First-principles data

We ran r2SCAN+rVV10 on InAgTl$_2$Br$_6$ in P2$_1$/c and found that its electric field gradient (EFG) V$_{zz}$ at thallium nuclei is -3.57 ×10²¹ V/m², its asymmetry parameter η of the Tl EFG tensor is 0.52, its electric field gradient (EFG) V$_{zz}$ at silver nuclei is -1.40 ×10²¹ V/m², its asymmetry parameter η of the Ag EFG tensor is 0.26, its electric field gradient (EFG) V$_{zz}$ at indium nuclei is 1.25 ×10²¹ V/m² and its asymmetry parameter η of the In EFG tensor is 0.55.